First-principles data

DFT-PBEsol run on ruthenium metal (Ru), P = 9 GPa finished: Debye temperature derived from elastic moduli = 596.5 K; vs observed: Ru (hexagonal, P63/mmc) at ambient pressure: Debye temperature = 600 K
DFT-PBEsol run on WIr₂Ti (No. 123) finished: Debye temperature derived from elastic moduli = 365.4 K
vdW-DF2 run on K₂CdCl₄ (No. 139) finished: Debye temperature derived from elastic moduli = 180.6 K
DFT-PBEsol run on PdAuInSb (No. 156) finished: Debye temperature derived from elastic moduli = 203.2 K
DFT-PBEsol run on CaScGeH (No. 187) finished: Debye temperature derived from elastic moduli = 343.9 K
GFN1-xTB (tight binding) run on Ag4BrCl3 (Pm-3m) finished: Debye temperature derived from elastic moduli = 146.7 K
DFT-PBEsol run on RuCuNb₂ (No. 123) finished: Debye temperature derived from elastic moduli = 322.6 K
DFT-PBEsol run on TaNbSi (P3m1) finished: Debye temperature derived from elastic moduli = 260.1 K
DFT-r2SCAN run on RuIrAgCu (No. 156) finished: Debye temperature derived from elastic moduli = 339.4 K
DFT-PBEsol run on anhydrite (CaSO4) (Cmcm) finished: Debye temperature derived from elastic moduli = 467.5 K